r2SCAN ΔSCF on r2SCAN+rVV10 geometries gives a C atom (bonded to 2 H and 2 C; one of 2 alike) of intact adsorbed BuPO3H2 on Cu(111) (clean surface) (adsorbed at a surface density of 0.67 × 10¹⁴ per cm²) (remark: not checked against measurements) a core-level C 1s binding-energy shift (relative to C bonded to 2 H and 2 C in gaseous BuPO3H2, a mean over 2 such atoms, after adding the adsorbate-free surface's work function) of -1.20 eV, an initial-state part of the C 1s shift (relative to C bonded to 2 H and 2 C in gaseous BuPO3H2, a mean over 2 such atoms, after adding the adsorbate-free surface's work function) of 0.55 eV and a final-state (screening) part of the C 1s shift (relative to C bonded to 2 H and 2 C in gaseous BuPO3H2, a mean over 2 such atoms, after adding the adsorbate-free surface's work function) of -1.75 eV.
PBEsol + harmonic transition-state theory on rescaled RPBE geometries and vibrations gives Ar hopping between interstitial positions in cubic Co (Fm-3m) (spin-polarized FM, under 1 bar of Ar gas, solid solution treated as dilute, ignoring any compound phase) (remark: not checked against measurements; the small cell strains the interstitial, raising its energy; the small cell strains the saddle, raising its energy) a log10 of the permeability in atoms/(m s) (100 °C) of -134.2, a log10 of the permeability in atoms/(m s) (400 °C) of -67.3 and a log10 of the permeability in atoms/(m s) (800 °C) of -36.3.
ωB97M(2) with measured sublimation enthalpies predicts that the reaction Rh(EtCp)(chd)(g) + 9/2 CH3OH(g) → Rh(s) + 13/2 C2H4(g) + 9/2 HCHO(g) (chd: 1,3-cyclohexadiene) (remark: the same calculation in ωB97M-V missed its lab check) has a reaction enthalpy at 298 K of 6.45 eV.
r2SCAN gives the 10 non-hydroxyl O atoms (those within 4 Å of the defect) at interstitial H (charge -1; as a hydroxyl; nearest metals Ga at 2.4 Å, In at 2.5 Å, In at 2.7 Å, In at 2.7 Å and In at 2.8 Å) in amorphous indium gallium oxide with an atomic In:Ga ratio of 2:1 (remark: not checked against measurements; a learned potential made the glass; metals trap two of the electrons, and in HSE06 such forms are almost never as stable as charge +1; without the cell's charged background, about 0.2 eV higher per unit of positive charge) a mean initial-state O 1s binding-energy shift (relative to the same atoms without the defect) of -0.11 eV.
HSE06 ΔSCF on r2SCAN geometries gives an As–C defect pair (As(Ga)–C(As)) in GaAs (gallium arsenide) (charge -1, atom: Ga with 1 C at 2.05 Å and 3 As at 2.49 to 2.52 Å, 2.0 Å from the defect) (remark: such values missed their lab check, which had only other elements; one k-point can split like atoms by about 0.3 eV) a core-level Ga 2p binding-energy shift (relative to the perfect crystal) of -0.32 eV.
RPBE at r2SCAN's lattice gives a Si–vacancy defect pair (Si(Zr)–V(O)) in monoclinic ZrO2 (P21/c) (charge +2, at a 4-fold site of O and a 3-fold site of O, C1 symmetry, local vibrational mode: the highest of 2, mainly a stretch of O-Si) (remark: its lab check passed, but had no case like this; may lie within the host's longitudinal optical band) a harmonic wavenumber of 825 cm-1.
r2SCAN+rVV10 predicts that GaEt3 adsorbed on bare monoclinic HfO2(001) (coverage 0.95 × 10¹⁴ cm⁻², molecular state) (remark: the surface is metastable, as it has a lower form) has a net Bader charge on the adsorbate of 0.03 e and a vacuum level shift on adsorption of -0.43 eV.
HSE06 on r2SCAN geometries gives F-43m SiGe with [Mn_Ge] = 1.5×10²¹ cm⁻³ (6.25% of Ge sites) (ordered alloy, neutral dopants in a periodic supercell, undoped r2SCAN lattice parameters, without SOC) (remark: not checked against measurements; unreliable, as the coarse k-mesh may polarize the carriers falsely; its carriers are neither clearly free nor bound) a spin splitting of the conduction band edge (minority minus majority) of -0.260 eV.
HSE06 ΔSCF on r2SCAN geometries gives an O atom (neighbours Zn at 1.86 Å (which has 3 O), Zn at 1.95 Å (4 O), Zn at 1.96 Å (4 O), Zn at 2.08 Å (4 O)) in amorphous Ga-Zn oxide (Ga:Zn = 1:2) (defect-free, quenched sample 6) (remark: not checked against measurements; a learned potential made the glass) a core-level O 1s binding-energy shift (relative to its element's mean in the defect-free film) of -0.21 eV.
LDA gives an α-In2Se3-type single layer of GaInSe2Te whose five atomic planes run Se, Ga, Te, In, Se from the bottom up (relative to the polar form with its fourfold metal at the bottom, polarity-reversed form, own relaxed lattice) (remark: not checked against measurements; rough, as the gap is nearly or fully closed; the gap closes away from the polar form, so it's sensitive to the k-mesh) an energy relative to the polar form of 204.40 meV per 5-atom cell.
HSE06 predicts that a substitutional Tc impurity at the Sn site in tetragonal rutile SnO2 (charge +2, spin 1/2, about D2h symmetry) has a net spin on all the O atoms of 0.11 electrons, a net spin on all the Sn atoms of 0.05 electrons and a net spin on all the Tc atoms of 0.84 electrons.
LC-ωPBE-D3(BJ)/SMD//B3LYP-D4 predicts that the aqueous cleavage of the Si-H bond of SiH-H on an edge of a ten-atom cage cut from silicon and capped with H, as on a (100) face (a cluster model of silicon) by HF with H3O⁺ (direct reaction with 1 M pre-associated etchant without forming an adduct, 3 extra explicit solvent waters) (remark: this method missed its lab check; the change with temperature is unreliable) has a log10 of the Eyring rate per bond in s⁻¹ (80 °C, 1 mol/L of preassociated etchant) of -3.6.
r2SCAN+rVV10 predicts that a substitutional B impurity at the Se site in orthorhombic Sb2Se3 (at the 4c position, 5 × Sb at ⟨d⟩ = 3.00 Å) has a distance from the B atom to its nearest neighbour, Se (charge +5) of 1.91 Å, a displacement of the B atom from the lattice site (charge +5) of 3.23 Å, a distance from the B atom to its nearest neighbour, Se (charge +3) of 2.05 Å, a displacement of the B atom from the lattice site (charge +3) of 2.53 Å, a distance from the B atom to its nearest neighbour, Se (charge +1) of 2.03 Å and a displacement of the B atom from the lattice site (charge +1) of 2.91 Å.
r2SCAN gives a F–vacancy defect pair (F(O)–V(O)) in wurtzite BeO (charge -1, atom: F with 3 Be at 1.62 to 1.75 Å, part of the defect) (remark: leaves out electrons in basins with no nucleus) a Bader charge of F (ground state) of -0.97 e.
r2SCAN ΔSCF on r2SCAN+rVV10 geometries predicts that a C atom (in C3H7Cl2Si; bonded to 2 H, C and Si) of reacted Si(nPr)Cl3 (split into C3H7Cl2Si (on Cu and O) and Cl (on Cu)) on clean (111)-oriented Cu2O surface (adsorbed at a surface density of 0.81 × 10¹⁴ per cm²) (remark: its lab check passed, but had no case like this; another termination may be more stable; the surface is metastable, as it has a lower form; includes a rearrangement of the slab; other products may be lower) has a core-level C 1s binding energy (from the vacuum level of the adsorbate-free surface, calibrated to one measured line) of 290.02 eV.
LC-ωPBE-D3(BJ)/SMD//B3LYP-D4 predicts that the aqueous-phase H2O2 oxidation of the SiH(SiH3)2-SiH3 cluster model of Si at its Si-Si bond (with 2 extra explicit solvent waters and 1 molar etchant, an alternative (concerted oxidation) to the lowest-lying pathway found) (remark: this method missed its lab check) has a Gibbs energy barrier at 25 °C (largest rise from the reactants or any minimum reached first) of 154.7 kJ/mol.